Calculated properties

Crystal  Space group  Method  Result  experiment
tetragonal La4PdTl12  I4/mmm, No. 139  DFT-r2SCAN  D_calc 10.64 g/cm^3; E_compound − E_competing phases 47 meV/atom; cohesive energy 3.03 eV/atom; total DOS at the Fermi energy 0.57 per eV per atom  -
hexagonal Al2NiZr6  P-62m, No. 189  DFT-r2SCAN  D_calc 6.00 g/cm^3; E_compound − E_competing phases 7 meV/atom; cohesive energy 5.48 eV/atom; total DOS at the Fermi energy 1.10 per eV per atom  -
tetragonal Al3Be2Co4Cu3  P4/mmm, No. 123  DFT-r2SCAN  D_calc 6.83 g/cm^3; cohesive energy 4.38 eV/atom; total DOS at the Fermi energy 0.27 per eV per atom  -
tetragonal H2MgPd2  I4/mmm, No. 139  DFT-r2SCAN  D_calc 7.68 g/cm^3; cohesive energy 3.18 eV/atom; total DOS at the Fermi energy 0.219 per eV per atom  -
InS  Pnnm  DFT-r2SCAN  D_calc 4.88 g/cm^3  density = 5.2 g/cm³ (orthorhombic, 298 K)
hexagonal HgI2  P63mc, No. 186  r2SCAN+rVV10  D_calc 6.29 g/cm^3; cohesive energy 1.45 eV/atom  HgI2 (P42/nmc): density = 6.4 g/cm³ (300 K), cohesive energy = 91.1 kcal/mol (298 K)
rhombohedral Se2SmTl  R-3m, No. 166  r2SCAN+rVV10  D_calc 7.16 g/cm^3; E_compound − E_competing phases -49 meV/atom  Se2SmTl (monoclinic): density = 6.94 g/cm³ (X-ray)
tetragonal AgScSe2  P-421m, No. 113  DFT-r2SCAN  D_calc 5.88 g/cm^3; E_compound − E_competing phases 35 meV/atom; cohesive energy 4.23 eV/atom  AgScSe2 (orthorhombic, AgErSe2 type, P212121): density = 5.33 g/cm³ (X-ray density)